Q: What does DFT-r2SCAN give for Zr3SiO8 in I-42m?
A: The density is 5.53 g/cm³, the energy above competing phases is 47 meV/atom and the cohesive energy is 7.22 eV/atom.

Q: What does DFT-HSE06 give for HgCdTa2O7 (mercury cadmium tantalum oxide) in Imma?
A: The calculated band gap is 2.72 eV.

Task: estimate the DFT-r2SCAN result for v_Ca^{×} in Ca5Si2Sb in I4/mcm.
Answer: change of the net moment by a vacancy -1.69 μB

Task: estimate the DFT-r2SCAN result for La15MoO16Se3S8Cl in Pm.
Answer: calculated band gap 0.84 eV

Q: What does r2SCAN with independent particles and HSE06's gap, where absorption reaches 1 per μm give for Be4WN4 in P3m1 (gap: HSE06, wavelength: 589, thickness: 500) (remark: 0.70 eV above the gap)?
A: The photon energy at which absorption reaches 1 per μm is 1.95 eV.

Task: estimate the DFT-PBEsol result for TaNb2O6 (tantalum niobium oxide) in P42/mnm.
Answer: bulk modulus 244 GPa

Q: What does r2SCAN+rVV10 give for BiScO4 in P2/c?
A: The bulk modulus is 153 GPa.

Q: What does r2SCAN+rVV10 give for Cs2ThO3 (cesium thorium oxide) in C2/m?
A: The shear modulus is 24 GPa and the Young's modulus is 63 GPa.

Task: estimate the DFT-r2SCAN result for RbKVSeO5F in P21/c.
Answer: shear modulus 7 GPa and Young's modulus 18 GPa

Task: estimate the DFT-r2SCAN result for CdV2O4(OH)2 in Pnma.
Answer: volume 10.3 Å³/atom

Task: estimate the DFT-r2SCAN result for Nb4SiC3 in P63/mmc.
Answer: net magnetic moment 0.00 μB/atom

Q: What does DFT-r2SCAN give for the (113) facet of Er2RhSi3 (erbium rhodium silicide) in Fddd?
A: The work function is 3.56 eV.

Q: What does DFT-r2SCAN give for the (01-1) facet of Cd27Be6Ga2S35 (cadmium beryllium gallium sulfide) in P1?
A: The surface energy is 0.56 J/m2.

Q: What does DFT-HSE06 give for LaSCl in R-3m?
A: The calculated least direct gap is 4.16 eV and the calculated band gap with spin-orbit coupling is 4.16 eV.

Q: What does DFT-r2SCAN give for Ta4Ni3P4 (tantalum nickel phosphide) in Pm?
A: The formation energy is -0.82 eV/atom.

Q: What does PBE0 give for Y2BiO3Cl3 in P21/m?
A: The calculated band gap is 6.12 eV.

Task: estimate the r2SCAN+rVV10, against HSE06's band edges result for Be_Al in CuAlS2 (copper aluminum sulfide) in Pmc21.
Answer: defect's acceptor level, above the valence-band top 0.36 eV, defect's deepest level, from the nearer band edge 0.36 eV and defect's classical barrier to capture 11.78 eV

Q: What does r2SCAN+rVV10 give for CsRbK2HfO4 in Ima2?
A: The calculated least direct gap is 3.27 eV.

Task: estimate the DFT-r2SCAN result for the (110) facet of LiPd2ScTe2 (lithium palladium scandium telluride) in I-42d.
Answer: adsorption energy of whole H2 in r2SCAN -0.22 eV

Q: What does DFT-r2SCAN give for the (010) surface of InGa3Ge2S2 in Pc?
A: The surface energy is 0.54 J/m2.

Q: What does r2SCAN+rVV10 give for RhSbP in P21/c?
A: The density is 7.71 g/cm³, the energy above competing phases is -4 meV/atom and the cohesive energy is 4.67 eV/atom.

Task: estimate the r2SCAN+U, scaled to measurement result for Cs2SrBr4 (cesium strontium bromide) in Cmce.
Answer: energy of Mn²⁺'s emission from r2SCAN+U 2.15 eV

Q: What does DFT-r2SCAN give for pyrochlore-type In2Si2O7?
A: The net magnetic moment is 0.00 μB/atom.

Q: What does DFT-r2SCAN give for the (001) facet of Sc2Zr3C3O3 in P21/m?
A: The surface energy is 0.51 J/m2.

Q: What does DFT-r2SCAN give for Ti17Ru25Rh6Ge16 in I-43m?
A: The volume is 13.9 Å³/atom.

Q: What does DFT-r2SCAN give for Pb2Al2O5 in Pbam?
A: The bulk modulus is 17 GPa.

Task: estimate the r2SCAN+D4 result for Li14Pt5B10C10 in R-3m.
Answer: volume 8.9 Å³/atom

Task: estimate the DFT-HSE06 result for KCrP in P4/nmm.
Answer: calculated band gap 0.00 eV

Q: What does DFT-HSE06 give for rutile-type ZrO2 in P42/mnm?
A: The calculated band gap is 5.21 eV.
When ZrO2 (phase not stated) is measured, the band gap is 5.8 eV (indirect).

Q: What does DFT-HSE06 give for Mg24HgZn7O32 (magnesium mercury zinc oxide) in Pm-3m?
A: The calculated band gap is 3.08 eV.

Task: estimate the r2SCAN+rVV10 result for the (101) facet of MgCdIn2I6 (magnesium cadmium indium iodide) in P21/m.
Answer: surface energy 0.21 J/m2

Task: estimate the DFT-r2SCAN result for the (11-21) facet of BaAs (barium arsenide) in P-62m (remark: may be polar).
Answer: surface energy 0.64 J/m2